First-principles data

DFT-PBEsol run on tetragonal ordered Ge₀.₇₅Sn₀.₂₅ in P4̄m2, no. 115 finished: average volume per atom = 26 A^3/atom
DFT-PBE run on monoclinic ordered Ge₂.₅Si₀.₅N₄ in Pm, no. 6, P = 5 GPa finished: a-axis lattice constant = 7.996 Å, b = 3.068 Å, lattice parameter c = 8.011 Å, ρ = 4.907 g/cm³, average nearest-neighbor distance ⟨dNN⟩ = 1.813 Å, minimum distance from Ge to its nearest neighbors = 1.831 Å